DFT results

cubic BAs (F-43m), interstitial Zn, charge +2
functional: DFT-r2SCAN
distance from Zn to B (the 4 nearest B): 2.15 Å
stretching force constant between Zn and B (the 4 nearest B): 4.9 eV/Å²
distance from Zn to As (the 6 nearest As): 2.52 Å
stretching force constant between Zn and As (the 6 nearest As): 4.8 eV/Å²